Calculated properties

ordered Ag₃Ta₀.₅Nb₀.₅S₄ [P4̄m2], neutral silver-site vacancy (VAg) (site 2 of 3), 32-atom cell, chemical potentials of the pure elements; HSE (remark: doubtful: it includes the strain energy of another functional's geometry); defect formation energy 1.6 eV
Ti6CN2O3 [P-1], neutral Ti vacancy (next to 1 C, 2 N and 3 O), 36-atom cell, from the pure elements; PET-OMAD-S (machine-learned potential); defect formation energy 2.0 eV
ordered Hf₀.₅Zr₀.₅As₀.₅P₀.₅ [P3̄m1], neutral antisite phosphorus on the arsenic sublattice (PAs), 32-atom cell, chemical potentials of the pure elements; r²SCAN; defect formation energy -0.2 eV
ordered Mg₀.₅Cd₀.₂₅Zn₀.₂₅Te [Cm], neutral antisite cadmium on the zinc sublattice (CdZn), 32-atom cell, chemical potentials of the pure elements; LAK (remark: doubtful: it includes the strain energy of another functional's geometry); defect formation energy 0.1 eV
Nb6Mn3O11 [P-3m1], neutral O vacancy (next to 2 Mn and 2 Nb), 40-atom cell, from the pure elements; r²SCAN (remark: not the ground state); defect formation energy 5.7 eV
Zr4GaN3 [P63/mmc], neutral Ga vacancy, 48-atom cell, from the pure elements; r²SCAN; defect formation energy 3.1 eV
GaBaNaF₆ [P312], neutral interstitial copper (Cuᵢ), 27-atom cell, chemical potentials of the pure elements; SevenNet-0 (machine-learned potential); defect formation energy 2.6 eV
CaCuAs [P31m], neutral Cu-on-As antisite (next to 3 Ca and 6 Cu), 27-atom cell, from the pure elements; HSE (remark: doubtful: it includes the strain energy of another functional's geometry); defect formation energy 2.7 eV
GaAl2BAs4 [R3m], neutral Al vacancy (site 1 of 2), 32-atom cell, from the pure elements; SOGGA (remark: doubtful); defect formation energy 2.8 eV
Pt₉RuMg₂ [P4/mmm], neutral platinum-site vacancy (VPt) (site 3 of 4), 24-atom cell, chemical potentials of the pure elements; GGA-PBEsol; defect formation energy 1.8 eV
MgCd3SeTe3 [Pmm2], neutral Te vacancy (site 1 of 3), 32-atom cell, from the pure elements; HSE (remark: doubtful: it includes the strain energy of another functional's geometry); defect formation energy 2.9 eV
Al₂In₄N₅As [Cm], neutral nitrogen-site vacancy (VN) (next to 4 In), 36-atom cell, chemical potentials of the pure elements; PET-OMat-S (machine-learned potential); defect formation energy 1.1 eV